With B3LYP-D4/C-PCM with 12 explicit outer waters, we obtain for [Cu(C3H4N2)2]⁺ dissolved in water (linear, singlet, ligand bound by 2 ring N, protonated at ring N ×2; ligand, in any protonation state: imidazole) a mean coordination bond length ⟨Cu–N(ring)⟩ of 1.889 Å, a number of hydrogen bonds accepted from the solute by outer-shell water molecules of 2 and a number of HOH···solute hydrogen bonds from the outer waters of 0.00.